DFT results

crystal; symmetry; functional; result
Ni6RhW; I4/mmm, tetragonal; r2SCAN; "interband ε2 (3 eV) 21; interband ε2 (5 eV) 6.8"
Pt2Si2Y; Fmmm, orthorhombic; r2SCAN; "interband ε2 (3 eV) 9.7; interband ε2 (5 eV) 8.2"
PdCuZnIn; F-43m; r2SCAN; "interband ε2 (3 eV) 11; interband ε2 (5 eV) 5.6"
Ga4Pt4Rh5; I4/m, tetragonal; r2SCAN; "interband ε2 (0.5 eV) 91; interband ε2 (0.75 eV) 74; interband ε2 (1 eV) 56; interband ε2 (1.25 eV) 41; interband ε2 (1.5 eV) 35; interband ε2 (2 eV) 24"
MgPt9Sn2; P4/mmm, tetragonal; r2SCAN; "interband ε2 (3 eV) 16; interband ε2 (5 eV) 7.2"
RbNaAl2Si2; P4mm; r2SCAN; "interband ε2 (3 eV) 23; interband ε2 (5 eV) 7.6"
ScPdPtIn; F-43m; r2SCAN; "interband ε2 (3 eV) 7.9; interband ε2 (5 eV) 11"
Hf2N2Rh; I4/mmm, tetragonal; r2SCAN; "interband ε2 (3 eV) 6.4; interband ε2 (5 eV) 11"
Ge2Hf3Rh4Si2; Immm, orthorhombic; r2SCAN; "interband ε2 (0.5 eV) 46; interband ε2 (0.75 eV) 25; interband ε2 (1 eV) 16; interband ε2 (1.25 eV) 19; interband ε2 (1.5 eV) 23; interband ε2 (2 eV) 22"
AsCrFeMn; F-43m, cubic; r2SCAN; "interband ε2 (0.5 eV) 25; interband ε2 (0.75 eV) 22; interband ε2 (1 eV) 18; interband ε2 (1.25 eV) 21; interband ε2 (1.5 eV) 19; interband ε2 (2 eV) 31"
CaCu3Si2; C2/m, monoclinic; r2SCAN; "interband ε2 (3 eV) 9.5; interband ε2 (5 eV) 7.4"
AsS5Sc5; C2/m, monoclinic; r2SCAN; "interband ε2 (3 eV) 5.0; interband ε2 (5 eV) 7.2"
Al2Np; Fd-3m, cubic; r2SCAN; "interband ε2 (0.5 eV) 64; interband ε2 (0.75 eV) 58; interband ε2 (1 eV) 51; interband ε2 (1.25 eV) 46; interband ε2 (1.5 eV) 38; interband ε2 (2 eV) 23"
Ca4PdCu3; Pmm2; r2SCAN; "interband ε2 (0.5 eV) 50; interband ε2 (0.75 eV) 32; interband ε2 (1 eV) 24; interband ε2 (1.25 eV) 18; interband ε2 (1.5 eV) 14; interband ε2 (2 eV) 12"
BaN2F; Pmmn; r2SCAN; "interband ε2 (3 eV) 0.02; interband ε2 (5 eV) 0.80"
Nb4SnSiC2; P-6m2; r2SCAN; "interband ε2 (3 eV) 17; interband ε2 (5 eV) 13"
Ba2IrSi; P-3m1, trigonal; r2SCAN; "interband ε2 (3 eV) 10; interband ε2 (5 eV) 6.5"
BiHRh3; Pm-3m, cubic; r2SCAN; "interband ε2 (0.5 eV) 6.2; interband ε2 (0.75 eV) 19; interband ε2 (1 eV) 18; interband ε2 (1.25 eV) 23; interband ε2 (1.5 eV) 24; interband ε2 (2 eV) 71"
Mn2SiV; Fm-3m, cubic; r2SCAN; "interband ε2 (3 eV) 35; interband ε2 (5 eV) 8.6"
LaZn5; Cmmm, orthorhombic; r2SCAN; "interband ε2 (0.5 eV) 106; interband ε2 (0.75 eV) 78; interband ε2 (1 eV) 53; interband ε2 (1.25 eV) 42; interband ε2 (1.5 eV) 34; interband ε2 (2 eV) 26"
NO2Zr8; P-3m1, trigonal; r2SCAN; "interband ε2 (0.5 eV) 37; interband ε2 (0.75 eV) 35; interband ε2 (1 eV) 33; interband ε2 (1.25 eV) 25; interband ε2 (1.5 eV) 22; interband ε2 (2 eV) 21"
Mn2VGe; Fm-3m; r2SCAN; "interband ε2 (0.5 eV) 19; interband ε2 (0.75 eV) 17; interband ε2 (1 eV) 16; interband ε2 (1.25 eV) 17; interband ε2 (1.5 eV) 23; interband ε2 (2 eV) 27"
Cu5GeP; P4/mmm, tetragonal; r2SCAN; "interband ε2 (0.5 eV) 43; interband ε2 (0.75 eV) 31; interband ε2 (1 eV) 16; interband ε2 (1.25 eV) 13; interband ε2 (1.5 eV) 9.4; interband ε2 (2 eV) 8.2"
As7K2Ni12; P-6, hexagonal; r2SCAN; "interband ε2 (0.5 eV) 83; interband ε2 (0.75 eV) 48; interband ε2 (1 eV) 39; interband ε2 (1.25 eV) 28; interband ε2 (1.5 eV) 23; interband ε2 (2 eV) 17"